Task: estimate the OFR2 result for tetragonal Ag2Cu5 [I4/mmm] (remark: doubtful: it includes the strain energy of another functional's geometry).
Answer: energy of formation 0.06 eV per atom

Task: estimate the r²SCAN+D3(BJ) result for a 2D form of rhombohedral Cl2GeY2 [R-3m] (1-layer slab).
Answer: ionization potential 4.41 eV